- Ge(100)-(2×1), with one OH and one H on each dimer, and every OH on the same side of the row, etch step (*Ge)2(*GeH)Ge(OH) + HCl(g) → (*Ge)2GeCl(OH) + *GeH2 (HCl breaking the Ge-Ge dimer bond), at the Ge that starts bonded to O at 1.80, Ge at 2.44, Ge at 2.45 and Ge at 2.51 Å, whose 2.51 Å bond breaks, 1.28 nm² cell: r2SCAN+rVV10 change in the cell's outward dipole (at the transition state, from the surface before the step) -0.45 e Å, Hirshfeld charge of the reacting Cl atom (at the transition state) -0.23 e, Hirshfeld charge of the reacting H atom (at the transition state) -0.04 e, change in the cell's outward dipole (with the products adsorbed, from the surface before the step) -0.06 e Å
- otherwise clean GaP(110), reaction Ga(C2H5)2* → GaC2H5* + H* + C2H4(g) (β-hydride elimination; the group's β H atom goes to a surface Ga atom that is three or more bonds from its site) at two bonded surface atoms (Ga-H and P-Ga(C2H5)2), 1.25 nm² cell: r2SCAN+rVV10 change in the cell's outward dipole (at the transition state, from the surface before the step) 0.21 e Å, Hirshfeld charge of the reacting H atom (at the transition state) -0.07 e, change in the cell's outward dipole (after the step, with any gaseous product gone, from the surface before the step) -0.03 e Å
- Si(100)-(2×1), with one Cl on each dimer atom, etch step (*Si)2(*SiCl)Si• + Cl2(g) → (*Si)2(*SiCl)SiCl + Cl(g) (the dangling bond taking Cl from Cl2), 1.18 nm² cell: r2SCAN+rVV10 change in the cell's outward dipole (at the transition state, from the surface before the step) 0.01 e Å, Hirshfeld charge of the reacting Si atom (at the transition state) 0.04 e, change in the cell's outward dipole (after the step, with any gaseous product gone, from the surface before the step) -0.04 e Å
- Si$_{0.5}$Ge$_{0.5}$(100)(2×1) with two Cl per dimer (one on each atom), etch step (*Si)GeCl3 + *Ge-Cl → *Si + *Ge + GeCl4(g) (GeCl4 leaving, with a neighbour's Cl; once the site has reacted with 2 Cl2), at the Ge that starts bonded to Cl at 2.18, Cl at 2.18, Cl at 2.19, Cl at 2.78 and Si at 2.53 Å, whose 2.53 Å bond breaks, 1.22 nm² cell: r2SCAN+rVV10 (remark: includes the strain of a crowded layer; one random arrangement of the alloy; the saddle covers only a later part of the step) change in the cell's outward dipole (at the transition state, from the surface before the step) 0.01 e Å, Hirshfeld charge of the reacting Si atom (at the transition state) 0.01 e, Hirshfeld charge of the reacting Cl atom (at the transition state) -0.09 e